Computed values

- Sc2IrZn (No. 225): SCAN+rVV10 volume 17 Å³ per atom
- cubic boron arsenide, [110], [001] shear strain component = +1.8%: GFN1-xTB (tight binding) calculated bandgap energy 1.2 eV; vs observed: unstrained BAs (zincblende, F-43m): band gap 1.82 eV
- Sr2Ca2SbBiO (No. 107), +2% strain along [001], no Poisson relaxation: r²SCAN softest optical mode frequency at q = 0 (negative if unstable) 63.80 cm^-1
- W3Ru (Pm-3n), on the lattice of Ta3Ru: PBEsol calculated bandgap energy 0.0 eV
- Ta3TiV2Cu2 (No. 25): r2SCAN+D3(BJ) total magnetic moment per atom 0.2 Bohr magnetons per atom
- CsAg2YCl6 (No. 148): LDA me* 0.43 mₑ
- wolframite-type scandium tantalate, under biaxial strain of -0.75% in the (010) plane: r²SCAN softest optical mode frequency at q = 0 (negative if unstable) 116.8 cm^-1
- TaNb3B4 (Cm): PBEsol softest optical mode frequency at q = 0 (negative if unstable) 189.3 cm^-1
- Pb3Ge2Si (No. 156): HISS calculated bandgap energy 0.0 eV
- aluminum sulfide (Al2S3) (No. 44), cell parameters taken from Al2Se3: r²SCAN calculated bandgap energy 2.6 eV; vs observed: unstrained Al2S3 (P61): band gap 4.1 eV
- AlGaB2Sb3As (No. 6): r2SCAN+SOC formation energy per atom 0.1 eV atom⁻¹
- SbS2 (C2/m), -0.5% biaxial strain in the (001) plane: HSE06+D3(BJ) softest optical mode frequency at q = 0 (negative if unstable) 48.02 cm^-1
- La2HfZrGe2 (Immm): BEEF-vdW calculated bandgap energy 0.0 eV
- Ba2ZrTiN4 (I-4): mBJ harmonic mean of the directional hole effective masses 0.878 mₑ
- ZnGaSnSb3 (No. 44): PBEsol volume 30 Å³ per atom
- BiGeSbSe4 (R3m): r2SCAN+rVV10 me* 0.95 mₑ
- Cs5AgBr4 (I4/mmm): r2SCAN-L me* 0.47 mₑ
- SnCl3 (No. 12), P = 2 GPa: HSE06+D3 (remark: doubtful: the cells may differ in a second way, such as a distortion that only some of them made, so their differences needn't come from the stated change) softest optical mode frequency at q = 0 (negative if unstable) 38.17 cm^-1
- MgPtNiZn (No. 119): PBEsol softest optical mode frequency at q = 0 (negative if unstable) 139.8 cm^-1, phonon-limited basal-plane resistivity at 300 K 6.290 micro-ohm cm, phonon-limited electrical resistivity ρc at 300 K 3.181 micro-ohm cm, electron-phonon mass enhancement parameter λ 0.160, electron mean free path at 300 K 23.88 nm
- Mn6SSe2Te3 (No. 6): AM05 (remark: not the ground state; doubtful: it includes the strain energy of another functional's geometry) formation energy per atom 0.0 eV atom⁻¹
- K2NaBi (No. 194), under biaxial strain of -3% in the (0001) plane: r²SCAN (remark: without LO-TO splitting) highest phonon wavenumber at q = 0 (without LO–TO splitting) 167 cm^-1
- SrGeP2 (No. 122): vdW-DF-C09 me* 0.38 mₑ
- Al3P2As (No. 115): PBEsol C13 62.13 GPa, C33 120.5 GPa, C44 56.44 GPa, Poisson's ratio (Hill) 0.274, Vickers hardness (empirical model) 6.576 GPa, longitudinal wave velocity of the polycrystalline aggregate 7.018 km s⁻¹
- Cr3Si-type V3Pt, uniaxial [110] strain of +0.75%: CHGNet 0.3.0 (machine-learned potential) (remark: without LO-TO splitting) highest phonon wavenumber at q = 0 (without LO–TO splitting) 171 cm^-1
- Pt3Se4Te2 (No. 156), uniaxial [11-20] strain of +1.6%: rVV10 volume 23 Å³ per atom
- CuYGe (No. 186): HISS C33 63.25 GPa, C44 70.29 GPa, Poisson's ratio (Hill) 0.236, longitudinal wave velocity of the polycrystalline aggregate 4.757 km s⁻¹, polycrystalline transverse sound velocity 2.795 km s⁻¹, θD from the mean sound velocity 345.1 K
- RbLi2InBr5Cl (P1): r²SCAN volume 32 Å³ per atom
- BaB2ZrS3O3 (No. 1): PBEsol G_Hill 27.44 GPa, Hill-averaged Young's modulus 70.93 GPa, Poisson's ratio (Hill) 0.292, longitudinal wave velocity of the polycrystalline aggregate 4.974 km s⁻¹, polycrystalline transverse sound velocity 2.695 km s⁻¹
- Ba3As2O8 (No. 166): r²SCAN (remark: without LO-TO splitting) highest phonon wavenumber at q = 0 (without LO–TO splitting) 837 cm^-1
- HfRh6Ga (No. 123): PET-OMat-S (machine-learned potential) bulk modulus B 207 GPa
- Al5PAs4 (No. 82): HSE06 calculated bandgap energy 2.1 eV
- Ti6CoCuRh4 (No. 139): PBEsol (remark: doubtful) total magnetic moment per atom 0.1 Bohr magnetons per atom